First-principles data

| Formula | Symmetry | System | Functional | Remark | Result |
|---|---|---|---|---|---|
| tetragonal Ni2CuZn2Si | P4/mmm | (111) surface, nonmagnetic calculation | r2SCAN | - | surface energy per unit area 1.50 J/m2 |
| Li2YAlO4 | I-42m | - | HSE06 | - | total magnetic moment per atom 0.00 μB per atom |
| tetragonal Ti2AuGa5 | P4/mmm | (112) surface | r2SCAN | on (112), next to Ga and Ti | Ea(H2(g) dissociative adsorption, r2SCAN) 0.15 eV; r²SCAN barrier height ΔE‡ for dissociating adsorbed H2 0.57 eV; energy of the H2 dissociation transition state with the r2SCAN functional 0.15 eV; EFS(H2 dissociation, adjacent fragments, r²SCAN) -0.10 eV |
| tetragonal GeSi4C5 | I-4 | - | HSE06 | - | total magnetic moment per atom 0.00 μB per atom |
| Ba2Ti5HO9 | P4/mmm | - | r2SCAN | - | mass per unit volume 5.56 g/cm³; E_coh per atom 6.26 eV atom⁻¹; D(EF) 0.181 per eV per atom |
| triclinic OsSi4P4 | P1 | - | r2SCAN | - | optical dielectric constant calculated with r2SCAN 13.15 |
| hexagonal BeZn15 | P-6m2 | - | r2SCAN+rVV10 | - | total magnetic moment per atom 0.00 μB per atom |
| triclinic Cs2BaZn4Ga4Sb8O32 | P1 | - | r2SCAN | - | mass per unit volume 6.12 g/cm³; formation energy with respect to competing phases 53 meV/atom; E_coh per atom 4.36 eV atom⁻¹ |
| tetragonal NbN (niobium mononitride) | P4/nmm | - | r2SCAN | - | total magnetic moment per atom 0.00 μB per atom |
| monoclinic Y7Ge6Se20 | P2/m | - | r2SCAN+rVV10 | - | formation energy from the elements -1.23 eV atom⁻¹ |
| tetragonal ZrCu2Si2 | I4/mmm | (114) surface | r2SCAN | - | vacuum work function 4.32 eV |
| Nb2S | P4/nmm | - | r2SCAN | - | cell volume per atom 17.6 Å3/atom |
| tetragonal Al4CON2 | I-42m | - | the study of doping limits (r2SCAN, against HSE06's band edges) | - | n-type dopability limit below the conduction-band minimum (CBM) 0.01 eV; VBM-referenced Fermi energy at the hole-doping limit 1.95 eV |
| H2Si2O3 | R-3m | - | r2SCAN+D4 | - | bulk elastic modulus 48 GPa |
| tetragonal KAg2Se2 | I4/mmm | - | r2SCAN | - | total magnetic moment per atom 0.00 μB per atom |
| tetragonal Mg4CdO5 | I4/m | - | the study of doping limits (r2SCAN, against HSE06's band edges) | - | VBM-referenced Fermi energy at the hole-doping limit 0.27 eV; n-type dopability limit below the conduction-band minimum (CBM) 1.13 eV |